DFT (r2SCAN) gives NiSb2 in Pnnm an electronic density of states near the Fermi level (within about 0.2 eV) of 0.397 states/eV per atom.

DFT (r2SCAN) gives aluminum substituting for zinc (Al_Zn) (site 1 of 2) in CdZnSe2 in P3m1, #156 (site fraction 1/8) an a-axis lattice constant of 4.179 Å, a c lattice constant of 13.83 Å, a ⟨d⟩ from the doped site to its 4 NNs of 2.469 Å and a relative change in volume per atom of 1.457 %.

WC gives In6PAs3Sb2 in P3m1 an electronic density of states near the Fermi level (within about 0.4 eV) of 0.503 states/eV per atom.

HSE06@PBE gives the (001) surface of GeSiN2O in P21 (14.4 Å film) a CBM depth below vacuum of 3.23 eV.

DFT (r2SCAN) gives gallium substituting for mercury (Ga_Hg) in HgSr in Pm-3m, #221 (site fraction 1/16) an energy of substitution of 0.33 eV.

DFT (LDA) predicts that Ta substituting for Zr in C16 Zr2Ni in I4/mcm (1 in 16) has an electronic density of states near the Fermi level (within about 0.4 eV) of 1.153 states/eV per atom.

DFT (r2SCAN) predicts that a neutral Sn vacancy in Ba2ZrSnO6 in Fm-3m (40-atom cell) (remark: doubtful: the moment doesn't fit the electron count, so bands are partly filled on this k-mesh) has a net magnetic moment of the simulation cell (spin only) of 3.333 μ_B and a max. atomic spin moment m_s of 0.479 μ_B.

optB88-vdW gives Nb2Se3Te in P3m1, #156 (biaxially strained by +1% in the (0001) plane) (remark: doubtful) an electronic density of states near the Fermi level (within about 0.4 eV) of 0.741 states/eV per atom.